Computed values

Q: What does ωB97X-D3(BJ) give for gaseous Ge(MeCp)2⁺ (doublet, rearranged, cation of: bis(methylcyclopentadienyl)germanium)?
A: The net atomic charge of germanium in the Hirshfeld scheme is 0.40 e and the Hirshfeld spin on Ge is 0.02.